Calculated properties

With HISS, we obtain for interstitial H near the interface of SiO2 on Ge(001) (7.2 Å into the Ge from interface 2, bonded to 2 Ge at charge +1, bonded to 1 Ge at charge -1) (remark: one site in one model; shallow levels aren't counted) a stable charge with the Fermi level at the VBM of Ge of 1 e and a stable charge with the Fermi level at the CBM of Ge of -1 e.
With HISS, we obtain for interstitial H near the interface of GeO2 on Ge(110) (0.9 Å into the amorphous GeO2 from interface 2, bonded to 1 O at charge +1, bonded to 1 O at charge -1) (remark: one site in one model; shallow levels aren't counted; includes a wider rearrangement of the stack; the H stays a proton, with its electrons on the stack's own atoms) a stable charge with the Fermi level at the VBM of Ge of 1 e and a stable charge with the Fermi level at the CBM of Ge of -1 e.
With HSE06, we obtain for a near-interface Ge vacancy in Al2O3/Ge(001) (3.3 Å inside the Ge from Ge/Al2O3 interface 1 (top (001) face of Ge), site with 4 bonds to Ge) (remark: one site in one model; shallow levels aren't counted; includes a wider rearrangement of the stack; the defect moves or rebonds away from this site; its rebonding leaves an atom further out short of a bond; a charge may be bound only by the small cell) a stable charge with the Fermi level at the VBM of Ge of 0.00 e and a stable charge with the Fermi level at the CBM of Ge of -2 e.